Calculated properties

Q: What does RPBE on rescaled r2SCAN geometries give for cleavage through a sheet of Si on Mo sites in the (100) plane of Mo (space group Im-3m) (2.52 Si per nm² or 1 per 4 primitive cells of the plane, neutral cell, cut between atomic planes 1.58 Å apart) (remark: not checked against measurements; may be of another magnetic state)?
A: The change in work of separation per Si solute atom vs. the undoped crystal, without surface relaxation is -1.42 eV, the critical stress σc for rigid cleavage, estimated at the r²SCAN peak-stress opening is 35.8 GPa and the peak traction change Δσ_max/σ_max,0 relative to the pure crystal (estimated at the r²SCAN peak opening) is -3.5 %.